Q: What does rev-vdW-DF2 give for RhH(PF3) on the (111) surface of rhodium (remark: a ligand is bound by another atom than usual)?
A: The shortest bond from adsorbate Rh to surface Rh is 2.52 Å, the shortest bond from adsorbate P to surface Rh is 2.12 Å, the shortest bond from adsorbate H to surface Rh is 1.78 Å, the longest F-P bond length within the adsorbate is 1.65 Å, the Rh-F bond length within the adsorbate is 2.34 Å and the Rh-H bond length within the adsorbate is 1.66 Å.